Q: What does PET-OMAD-S+D3(BJ) (machine-learned potential) give for ZnLaMg$_{2}$P$_{3}$ (P6$_{3}$/mmc, #194)?
A: The incompressibility is 69 GPa.

Task: estimate the MACE-MPA-0 (machine-learned potential) result for MoW$_{2}$ZrC$_{4}$ (C2/m, #12).
Answer: incompressibility 283 GPa

Q: What does PET-OMAD-S (machine-learned potential) give for Al$_{5}$Ga$_{3}$N$_{7}$P (P3m1, #156)?
A: The incompressibility is 166 GPa.

Task: estimate the PET-OMat-S (machine-learned potential) result for W$_{4}$Mo$_{5}$ (P$\bar{3}$m1, #164).
Answer: incompressibility 270 GPa

Q: What does r2SCAN give for Ca2SnTe3 (P-3m1)?
A: The incompressibility is 41 GPa.

Task: estimate the PET-OMat-S (machine-learned potential) result for LaCuAg3Si2 (Amm2).
Answer: incompressibility 91 GPa

Task: estimate the PBEsol result for ordered AlAs$_{0.875}$Sb$_{0.125}$ (R3, #146).
Answer: incompressibility 69 GPa

Task: estimate the PBEsol result for Ca2ZnSn (Fm-3m).
Answer: incompressibility 40 GPa

Task: estimate the BLYP result for CaPt3Si2 (P6/mmm).
Answer: incompressibility 122 GPa

Q: What does PET-OMat-S (machine-learned potential) give for In$_{2}$AuNi$_{3}$ (P6/mmm, #191)?
A: The incompressibility is 109 GPa.

Q: What does PET-MAD-S 1.6 (machine-learned potential) give for Bi$_{2}$PbS$_{4}$ (Cmcm, #63)?
A: The incompressibility is 46 GPa.
In experiments on Bi2PbS4 (galenobismutite, Pnma), the bulk modulus is 43.9 GPa (single crystal, single-crystal X-ray diffraction).

Q: What does r2SCAN give for Rb2CaMgSb2 (P-4m2)?
A: The incompressibility is 22 GPa.